Simulation summary

According to PET-MAD-S 1.6 (machine-learned potential), BiNa₂CsBr₆ [R3] has a lowest Γ-point phonon frequency excluding acoustic modes (imaginary reported as negative) of 28.16 1/cm.
According to HSE06 hybrid DFT, Li₃Fr₂Cl₅ [C2/m] has a lowest Γ-point phonon frequency excluding acoustic modes (imaginary reported as negative) of -74.66 1/cm.
According to HSE06+D3(BJ), 2H-NbS2 [P63/mmc] (+2% uniaxial strain along [11-20]) has a lowest Γ-point phonon frequency excluding acoustic modes (imaginary reported as negative) of 44.62 1/cm.
According to rVV10, TeSe₃O₈ [Ama2] (-1% [010] uniaxial strain) has a lowest Γ-point phonon frequency excluding acoustic modes (imaginary reported as negative) of -30.24 1/cm.
According to MACE-MPA-0 (machine-learned potential), PdPtMg₂ [P4/mmm] (remark: doubtful: it relaxed to a cell whose proportions differ from the given one's by over 8%) has a lowest Γ-point phonon frequency excluding acoustic modes (imaginary reported as negative) of 96.78 1/cm.
According to DFT (PBEsol), ZrSe [P6̄m2] (same cell size and shape as ZrTe) has a lowest Γ-point phonon frequency excluding acoustic modes (imaginary reported as negative) of 132.5 1/cm.
At the vdW-DF-cx level, In2SrF4 [I4/mmm] shows a lowest Γ-point phonon frequency excluding acoustic modes (imaginary reported as negative) of 55.12 1/cm.
At the MACE-MPA-0 (machine-learned potential) level, Sr2BiNbO6 [C2/m] shows a lowest Γ-point phonon frequency excluding acoustic modes (imaginary reported as negative) of -51.15 1/cm.
At the DFT (PBEsol) level, Li2LaRhO4 [P2/m] shows a lowest Γ-point phonon frequency excluding acoustic modes (imaginary reported as negative) of -168.6 1/cm.
At the DFT (PBEsol) level, BAl₂P₂As [P3m1] shows a lowest Γ-point phonon frequency excluding acoustic modes (imaginary reported as negative) of 75.49 1/cm.
At the r2SCAN meta-GGA level, Hg₂Y [P6/mmm] shows a lowest Γ-point phonon frequency excluding acoustic modes (imaginary reported as negative) of 33.58 1/cm.
At the MACE-MPA-0 (machine-learned potential) level, NbInMg₂O₆ [R3] shows a lowest Γ-point phonon frequency excluding acoustic modes (imaginary reported as negative) of 149.6 1/cm.